Simulation summary

Crystal  Space group  System  Theory  Remark  Result
gas-phase silylation MoH2Cp2 + Si2H6 → MoH(SiH3)Cp2 + SiH4  -  -  ωB97X-D3(BJ)  -  length of the first reactant's molybdenum–hydrogen bond undergoing reaction 1.67 Å; Mayer's bond order for the reacting molybdenum-hydrogen bond in the first-listed reactant 0.84; first reactant's Hirshfeld charge on molybdenum 0.35 e; bond length r(Si–Si) for the reacting bond of reactant 2 2.33 Å; Mayer bond index of the reacting Si–Si bond of the second reactant 0.95; Si Hirshfeld charge (reaction site, second reactant) 0.2 e
dissociation of Ta((CH₃)₃CNH)(NH₃)* into Ta(NH₃)* and (CH₃)₃CNH* on N-terminated ε-TaN(101̄1)  -  -  RPBE//rev-vdW-DF2  -  forward activation barrier from the adsorbed reactant 0.89 eV
vacancy-compensated Gd-doped ZrO₂ (monoclinic, P21/c) with 6.25% Gd on cation sites and 1.56% vacancies on O sites  -  in-plane cell vectors of the polar phase's (001) plane scaled by +1% biaxial strain, own orientation of lowest energy, one special quasi-random Zr₃₀Gd₂O₆₃ cell  r2SCAN+rVV10  not checked against measurements  average clamped static dielectric constant 20.1; static permittivity normal to the film at fixed strain, with its long axis along the film's normal and its twofold axis in the film's plane 16.9; mean high-frequency relative permittivity 4.82; smallest eigenvalue of the static εr tensor at zero strain change 16.6; second-largest principal static permittivity at constant strain 21.4; maximum principal static dielectric constant, strain-clamped 22.2
gas-phase reaction AlCl2(NMe2) → AlCl2 + NMe2  -  -  ωB97M(2)//PBE0-D3(BJ)  not checked against measurements  bond dissociation enthalpy at 298 K 394.9 kJ/mol
RuF₅ adsorbed on the Ru(0001) surface  -  -  detailed balance with unit sticking on optB88-vdW//rev-vdW-DF2  the same calculation in rev-vdW-DF2 missed its lab check on binding energies  log10 k_des(200 °C) in s⁻¹ -29.1; log10 k_des(300 °C) in s⁻¹ -20.9; log10 k_des(400 °C) in s⁻¹ -15.2
gas-phase oxidative addition Ir(MeCp) + CH4 → IrH(MeCp)(CH3)  -  -  transition-state theory with Eckart tunneling on PW6B95-D3(BJ)//ωB97X-D3(BJ)  the same calculation in ωB97M-V missed its lab check on rates; a lower saddle may exist; one step's saddle wasn't found in DFT; needs a change of spin, so may be far slower; overstated, as the saddle lies below the reactants; may be far slower at low pressure; strong spin-orbit coupling is left out  log10 of the high-pressure-limit rate constant (cm³ molecule⁻¹ s⁻¹) for the singlet pathway at 100 °C -9.3; log10 of the high-pressure-limit rate constant (cm³ molecule⁻¹ s⁻¹) for the singlet pathway at 200 °C -9.4; log10 of the high-pressure-limit rate constant (cm³ molecule⁻¹ s⁻¹) for the singlet pathway at 300 °C -9.8; log10 of the high-pressure-limit rate constant (cm³ molecule⁻¹ s⁻¹) for the singlet pathway at 400 °C -10.2
In-Ga-Zn oxide (amorphous, 1:1:4 metal atomic ratio)  -  O atom (neighbours Ga at 1.84 Å (which has 4 O), Zn at 1.92 Å (5 O), Zn at 1.95 Å (4 O)), defect-free quenched configuration #3, spectral broadening 1 eV, measured ZnO peak used as the energy calibration standard  r2SCAN with half a core hole  not checked against measurements; a learned potential made the glass  O K-edge σ_abs at peak 1 of 3 1.01 Mb; oxygen K-edge photoabsorption cross section at peak 2 of 3 1.00 Mb; σ_peak (O K-edge XAS, peak 3 of 3) 0.50 Mb
[TiO(C₂H₃O₂)₂(H₂O)₂](aq)  -  distorted pentagonal bipyramidal, singlet, ligand bound by 4 carboxyl O; ligand, in any protonation state: acetate  B3LYP-D4/C-PCM with no outer waters  -  bond distance d(O–H) for the H with the most positive atomic charge 0.972 Å; ZPE 404.5 kJ/mol; CN of Ti 7
amorphous Si₃N₄ with 4.3×10¹⁴ cm⁻² NH₂ and 4.3×10¹⁴ cm⁻² NH  -  reaction [C5H7O2]* + Ru(EtCp)2 → EtCp* + [C5H7O2]Ru(EtCp) (Ru(EtCp)2 = bis(ethylcyclopentadienyl)ruthenium) at a full inhibitor layer of acetylacetone (enol) (bound by Hacac + NH2* → C5H7O2* + NH3; 3.4 per nm²), 1.16 nm² periodic slab, gas held at 10 Pa  transition-state theory on HSE06-D3(BJ)//r2SCAN+rVV10  not checked against measurements; from a constrained structure, not a true saddle; its edge-sharing tetrahedra may be unusually reactive; one patch of a glass that a learned potential made; the slab has a lower form; with estimated vibrations  log10 of the surface reaction rate constant relative to the adsorbed state, k in s⁻¹, T = 250 °C -66.2
gaseous AlMe2F⁺  -  doublet, cation of: fluorodimethylaluminium  ωB97X-D3(BJ)  -  min. Al-C distance (centre to ligand) 1.932 Å; maximum centre-to-ligand Al–C distance 2.188 Å; internuclear separation R(Al–F) 1.620 Å; θ_C-Al-C 109 deg; narrowest C–Al–F angle 107 deg; maximum C-Al-F angle 144 deg
α-quartz SiO2(0001) with 9.7 F per nm²  -  surface O atom (bonded to 2 Si; 2.4 Å below the surface's top heavy atom; one of 7 alike)  r2SCAN on r2SCAN+rVV10 geometries  -  Bader atomic charge q(O) in the electronic ground state -1.61 e; Bader charge of O with the core hole (hole charge included) -0.89 e
the aqueous conversion of [GaCl2(OH)(H2O)2] (trigonal bipyramidal, singlet) to [GaCl2(OH)(H2O)3] (octahedral, singlet)  -  balanced by liquid water  r2SCAN-D4/SMD//B3LYP-D4 with no outer waters  not checked against measurements  Gibbs energy change under standard-state conditions at 25 °C 14.7 kJ/mol
LiRuSn₄  #140  cell and coordinates from the r²SCAN meta-GGA  r2SCAN + spin-orbit coupling + Boltzmann transport with a constant mean free path  not checked against measurements  orbital magnetoresistance with the field perpendicular to the current (three-axis average, field × mean free path = 100 T nm) 2.2 %; orbital magnetoresistance with the field perpendicular to the current (three-axis average, field × mean free path = 1000 T nm) 64 %; ordinary (orbital) longitudinal magnetoresistance averaged over three axes at a field–mean-free-path product of 100 T nm 0.80 %; ordinary (orbital) longitudinal magnetoresistance averaged over three axes at a field–mean-free-path product of 1000 T nm 20 %
gas-phase reaction Zr(NEt2)(OMe)3 → Zr(NHEt)(OMe)3 + C2H4  -  -  r2SCAN-D4//PBE0-D3(BJ)  not checked against measurements  heat of reaction at 298 K (ΔH, negative if exothermic) 84.4 kJ/mol
SiH₃SiH* dissociation to SiH₃* + SiH* on NiSi₂(111)-Si  -  -  optB88-vdW//rev-vdW-DF2  the same calculation in rev-vdW-DF2 missed its lab check  forward activation barrier from the adsorbed reactant 0.33 eV
third transition state in the aqueous cleavage of the Ga-O bond of Ga(OH)2(H2O)-OSi(OH)3 (a cluster model of a silicate of Ga) by HF with H3O⁺  -  3 further explicit waters, etchant at 1 mol/L, its parts already together, a path on which the metal first binds the new group; at this point: Ga-O breaks  ωB97M-V/SMD//B3LYP-D4  -  WBI(Ga–O_leaving) 0.14; q_IAO(central Ga) 1.45 e; leaving O atom charge (IAO) -0.88 e